Calculated properties

TiPtNi2Si4 (space group #6) by DFT (PBE) → a-axis length 5.426 Å, lattice parameter b 3.458 Å, lattice constant c 6.038 Å
niobium diselenide (space group #194) by PBE+D3(BJ) → a-axis length 3.419 Å, lattice constant c 12.55 Å [expt.: a = 3.449, c = 12.54 Å (2H, single crystal)]
AlBAs2 (space group P-4m2) by DFT (PBEsol) → a-axis length 3.651 Å, lattice constant c 16.14 Å
HfTiN2 (space group P4/mmm), P substituting for N (next to 2 Hf and 4 Ti), 25% P by DFT (PBEsol) → a-axis length 3.214 Å, lattice constant c 4.605 Å, average distance from the impurity site to the 6 nearest atoms 2.338 Å, per-atom volume change ΔV/V0 13.69 %
WMo3SeTe7 (space group #6) by PBE+D3(BJ) → a-axis length 6.234 Å, lattice parameter b 3.440 Å, lattice constant c 13.24 Å, calculated density 8.450 g/cm³, nearest-neighbor distance averaged over all atoms 2.702 Å, β (conventional cell) 92.66 deg
La2Pt3AuSi4 (space group #5), Al replacing Si (Al_Si) (site 1 of 2), 1 out of 12 by DFT (PBEsol) → a-axis length 6.100 Å, lattice parameter b 10.02 Å, lattice constant c 6.109 Å, average distance from the impurity site to the 4 nearest atoms 2.498 Å, per-atom volume change ΔV/V0 0.513 %
TiMoC2 (space group R-3m), N substituting for C, 1 in 14 by r2SCAN meta-GGA → a-axis length 3.056 Å, lattice constant c 15.12 Å, average distance from the impurity site to the 6 nearest atoms 2.221 Å, per-atom volume change ΔV/V0 -0.105 %
Mn2FeCo (space group #99), Ni replacing Co (Ni_Co), 25% Ni substitution by DFT (PBE) → a-axis length 2.814 Å, lattice constant c 5.800 Å, average distance from the impurity site to the 8 nearest atoms 2.480 Å, per-atom volume change ΔV/V0 0.350 %
NiCuAl3 (space group #156) by DFT (PBE) → a-axis length 4.112 Å, lattice constant c 4.915 Å
alpha-quartz silica by DFT (PBE) → a-axis length 5.029 Å, lattice constant c 5.518 Å, calculated density 2.476 g/cm³, nearest-neighbor distance averaged over all atoms 1.625 Å, average distance from Si to its 4 nearest neighbors 1.627 Å [expt.: a = 4.91, c = 5.371 Å (α-quartz, natural mineral, XRD Rietveld), density 2.65 g/cm³ (β-quartz (low-temperature form, trigonal), 293 K)]
2H-Si0.5Ge0.5 by DFT (PBEsol) → a-axis length 3.913 Å, lattice constant c 6.461 Å
NaCl-type barium selenide by DFT (PBE) → a-axis length 6.658 Å, calculated density 4.868 g/cm³, nearest-neighbor distance averaged over all atoms 3.329 Å, average distance from Se to its 6 nearest neighbors 3.329 Å [expt.: a = 6.6 Å (cubic, 298 K), density 5.02 g/cm³ (cubic, 298 K)]
TiNiSn (space group I-4m2), Ir substituting for Ni, under +0.75% of biaxial strain in the (001) plane, 1 in 8 by DFT (PBE) → a-axis length 4.238 Å, lattice constant c 5.985 Å, average distance from the impurity site to the 8 nearest atoms 2.642 Å, per-atom volume change ΔV/V0 1.097 %
Hf2SnSiO8 (space group #119) by DFT (PBE) → a-axis length 6.747 Å, lattice constant c 6.417 Å, calculated density 7.183 g/cm³, nearest-neighbor distance averaged over all atoms 1.852 Å, average distance from Sn to its 4 nearest neighbors 1.931 Å
Cd2ZnHgSSe3 (space group #6), As replacing Se (As_Se) (next to 1 Cd, 2 Hg and 1 Zn), 1 out of 12 by DFT (PBEsol) → a-axis length 6.853 Å, lattice parameter b 4.124 Å, lattice constant c 7.316 Å, average distance from the impurity site to the 4 nearest atoms 2.522 Å, per-atom volume change ΔV/V0 -0.341 %
WSiC2 (space group #156) by r2SCAN meta-GGA → a-axis length 3.094 Å, lattice constant c 11.11 Å